Simulation summary

NbCo$_2$Cu in Fm-3m by r2SCAN-L (remark: doubtful: it includes the strain energy of another functional's geometry) -> ΔE$_f$ -0.03 eV per atom
HfPtPd$_2$(100) surface in I4/mmm, film 7.9 angstroms in thickness by r²SCAN -> density of states within about 0.2 eV of the Fermi energy 0.278 states/eV per atom
GdO2 in C2/m, N substituting for O (4-fold site), 1 in 16 by r²SCAN -> highest spin magnetic moment among all atomic sites 6.935 μ_B
K3LaF6 in C2/m by GGA-PBEsol -> ΔE$_f$ -3.27 eV per atom